Calculated properties

Formula & System & Functional & Remark & CQ(⁹¹Zr) [MHz] \\
\hline
monoclinic ZrO2 & Cr atom occupying a Zr lattice site, charge 0, spin 1, about C1 symmetry, nucleus: Zr with 7 O at 2.06 to 2.28 Å, 3.27 Å from the atom with the most spin & PBEsol on HSE06 geometries & not checked against measurements & -25.7 \\